TlBrCl4 (C2/c, monoclinic) was studied in r2SCAN+rVV10, where its calculated lowest direct bandgap including spin-orbit interaction equals 1.90 eV.

Within r2SCAN+rVV10, Tl2AgCaBr5 (Cmc21, orthorhombic) is found to have a calculated lowest direct bandgap including spin-orbit interaction of 3.02 eV.

Within r2SCAN+rVV10, yellow-phase rubidium tin iodide is found to have a calculated lowest direct bandgap including spin-orbit interaction of 2.13 eV.

RbSr2SbO5 (Immm) was studied in r2SCAN, where its calculated lowest direct bandgap including spin-orbit interaction equals 3.32 eV.

Li2MgSnBr6 (R3, rhombohedral) was studied in r2SCAN+rVV10, where its calculated lowest direct bandgap including spin-orbit interaction equals 3.47 eV.

TlHIF7 (P-1, triclinic) was studied in r2SCAN, where its calculated lowest direct bandgap including spin-orbit interaction equals 4.67 eV.

Within r2SCAN+rVV10, BaSnI4 (C2/m) is found to have a calculated lowest direct bandgap including spin-orbit interaction of 2.43 eV.

BaTlInAs2 (C2/m, monoclinic) was studied in r2SCAN+rVV10, where its calculated lowest direct bandgap including spin-orbit interaction equals 0.67 eV.

Tl2Al2O(PO4)2 (P-1, triclinic) was studied in r2SCAN, where its calculated lowest direct bandgap including spin-orbit interaction equals 4.40 eV.

Cs2SbBr6Cl (Fm-3m) was studied in r2SCAN+rVV10, where its calculated lowest direct bandgap including spin-orbit interaction equals 1.16 eV.

Ca2OsO6 (P42/mnm, tetragonal) was studied in r2SCAN, where its calculated lowest direct bandgap including spin-orbit interaction equals 1.09 eV.

Measurements on BiCuS2 (Pnma) find a band gap of 1.65 eV. Within r2SCAN+rVV10, BiCuS2 (R-3m, rhombohedral) is found to have a calculated lowest direct bandgap including spin-orbit interaction of 1.12 eV.

BaSn2O3 (C2/m) was studied in r2SCAN+rVV10, where its calculated lowest direct bandgap including spin-orbit interaction equals 0.39 eV.

Within r2SCAN+rVV10, Cs2Sn2Se2S (C2/m, monoclinic) is found to have a calculated lowest direct bandgap including spin-orbit interaction of 0.79 eV.

Li2ThSnS4 (P2/m, monoclinic) was studied in r2SCAN, where its calculated lowest direct bandgap including spin-orbit interaction equals 1.42 eV.

Within r2SCAN, Y2HfO5 (C2/c, monoclinic) is found to have a calculated lowest direct bandgap including spin-orbit interaction of 5.32 eV.

Within r2SCAN+rVV10, Cs8Bi2S (Immm, orthorhombic) is found to have a calculated lowest direct bandgap including spin-orbit interaction of 0.55 eV.

K3AcU2O9 (P-3m1, trigonal) was studied in r2SCAN, where its calculated lowest direct bandgap including spin-orbit interaction equals 1.51 eV.

Within r2SCAN+rVV10, KPI4 (C2) is found to have a calculated lowest direct bandgap including spin-orbit interaction of 1.87 eV.

Within r2SCAN+rVV10, Ba4RhAsI2 (P2/m, monoclinic) is found to have a calculated lowest direct bandgap including spin-orbit interaction of 1.31 eV.

Within r2SCAN, SrPb2UO8 (Cmmm) is found to have a calculated lowest direct bandgap including spin-orbit interaction of 1.29 eV.

Within r2SCAN+rVV10, KLiPtBr6 (P312, trigonal) is found to have a calculated lowest direct bandgap including spin-orbit interaction of 1.74 eV.

Within r2SCAN, Ag2HgGeF8 (P2/m, monoclinic) is found to have a calculated lowest direct bandgap including spin-orbit interaction of 1.31 eV.

Within r2SCAN+rVV10, Cs2TlScBr6 (R-3) is found to have a calculated lowest direct bandgap including spin-orbit interaction of 3.14 eV.

PbBiS2F (P4/nmm, tetragonal) was studied in r2SCAN+rVV10, where its calculated lowest direct bandgap including spin-orbit interaction equals 0.62 eV.

Within r2SCAN, TlAg2AsS4 (I222, orthorhombic) is found to have a calculated lowest direct bandgap including spin-orbit interaction of 1.16 eV.

WMo3Se4S4 (P-6m2, hexagonal) was studied in r2SCAN+rVV10, where its calculated lowest direct bandgap including spin-orbit interaction equals 0.44 eV.

LiCaBi (P-62m) was studied in r2SCAN+rVV10, where its calculated lowest direct bandgap including spin-orbit interaction equals 0.56 eV.

Within r2SCAN+rVV10, LaPtCl (R-3m) is found to have a calculated lowest direct bandgap including spin-orbit interaction of 1.47 eV.

RbTl2SnBr5 (Cmcm, orthorhombic) was studied in r2SCAN+rVV10, where its calculated lowest direct bandgap including spin-orbit interaction equals 2.20 eV.

SnCl4·2H2O (Pbcn) was studied in r2SCAN+rVV10, where its calculated lowest direct bandgap including spin-orbit interaction equals 3.38 eV.

In2WO6 (P212121, orthorhombic) was studied in r2SCAN, where its calculated lowest direct bandgap including spin-orbit interaction equals 3.10 eV.